compound  case  method  remark  E(+1/0) − EV in terms of the 4H-SiC valence band edge [eV]
regular C-C bond with added F near the SiO2/4H-SiC interface (polar faces, model 4)  distance from interface 1 1.1 Å, within 4H-SiC, (0001) Si-face in contact with SiO2  HISS  one site in one model; a metastable level in HSE06; the passivant doesn't stay bonded at the defect; the defect moves or rebonds away from this site; the same calculation in HSE06 missed its lab check  1.80